## V3SnSe8 (P-3m1)
r2SCAN+D3(BJ) results
remark: doubtful: the cell and its end members may not have kept one structure
energy of mixing ΔE_mix (reference states: SnSe2 and VSe2, both in space group P-3m1): 71.65 meV atom⁻¹